1. rhombohedral In4CdAs4Se (#160): r2SCAN+rVV10 volume per atom 28 Å^3/atom
2. SrIrTlH6 (F-43m): DFT (r2SCAN) incompressibility 38 GPa
3. tetragonal thorium protactinium nitride (ThPaN2) (#123): DFT (r2SCAN) mass density 12.62 g cm⁻³, E_compound − E_competing phases 43 meV per atom, crystal binding energy relative to isolated atoms 7.19 eV/atom, total DOS at the Fermi energy 0.48 per eV per atom
4. LiMgAl2SbTe3 (Cm): r2SCAN+rVV10 E_form -0.7 eV/atom
5. rhombohedral NiLa2SiO6 (#148): DFT (r2SCAN) net spin moment 0.0 Bohr magnetons per atom
6. hexagonal Nb-Os-Al compound Nb2OsAl3 (#194): DFT-LDA mean energy for a set of vacant lattice sites 2.45 eV
7. rhombohedral cadmium hafnium oxide (CdHfO3) (#148), (0001) surface plane: the study of adsorption in HSE06+D4 (starting from r2SCAN's structures) ΔE_F* (HSE06+D4) 2.28 eV
8. Y2Pd6B (R-3m): DFT (PBEsol) shear modulus μ 33 GPa, E 92 GPa
9. monoclinic beryllium selenide (Be8Se9) (#8): r2SCAN+rVV10 volume per atom 18 Å^3/atom
10. monoclinic AlY5Si6O21 (#5): PBE0 mass density 4.00 g cm⁻³, E_compound − E_competing phases 25 meV per atom
11. monoclinic AlSr3LiSb2Se2 (#10): r2SCAN+rVV10 E_form -1.5 eV/atom
12. tetragonal calcium tantalum oxide (CaTa2O6) (#136), He in an interstitial position (He(i)): DFT (r2SCAN) He–host binding energy for a single guest atom -0.97 eV, ΔV_rel(He_i) 0.6 Å3, change in total magnetization of the cell upon insertion of one He atom 0.00 μ_B